Simulation summary

Formula & Space group & Case & Method & Remark & Average electron effective mass [m0] \\
\hline
C$_3$NH$_5$Br & P$\bar{1}$ & 2D form, 1 monolayer & HSE06+D3 & doubtful & 2.04 \\
HfZrMo2O10 & P-1 & - & DFT-PBEsol & doubtful: it relaxed to a cell whose proportions differ from the given one's by over 8% & 1.00 \\
KRb₂Ag₃O₆ & P2/m, monoclinic & - & r2SCAN-L & - & 0.81 \\
Zn$_4$P$_2$BrCl & I$\bar{4}$ & - & DFT-HSE06 & - & 0.20 \\